Crystal; Space group; Method; Remark; TiIrGe–TiIrSi mixing energy (P-62m endmembers as reference) [meV per atom]
Ti3Ir3SiGe2; P-62m, no. 189; PET-MAD-S 1.6 (machine-learned potential); doubtful: the cell and its end members may not have kept one structure; -25.91